Ir₃MnCa₂ (R-3m, #166), (10-11) facet, outermost layer half a plane of Ir, subsurface Ca | r2SCAN meta-GGA | WF: 2.69 eV
GaPt₂Ca₂ (C2/c, #15), (0 0 1) facet, outermost layer Ga, subsurface Ca | r2SCAN meta-GGA | WF: 3.49 eV
MgZn3O4 (Cm), (11-1) surface, ending in Zn2O2 over MgZnO2 and, on the other side, ending in MgZnO2 over Zn2O2 | r2SCAN meta-GGA | average surface energy of the two slab faces: 1.20 J m⁻² | occupied surface-state energy referenced to the valence band top: 0.20 eV | mean tensile surface stress averaged over in-plane directions: -1.1 N/m
monoclinic hafnium dioxide (P2₁/c, #14), defect pair of a substitutional strontium impurity at the hafnium site and a substitutional tin impurity at the hafnium site | HSE06 hybrid DFT (remark: the host may rearrange around Sn_Hf–Sr_Hf(+1); a lower state of Sn_Hf–Sr_Hf(+1) may be missing; the host may rearrange around Sn_Hf–Sr_Hf(0)) | (+1/0) level relative to the valence band maximum: 0.47 eV | (+1/0) level's depth below the conduction band minimum: 5.22 eV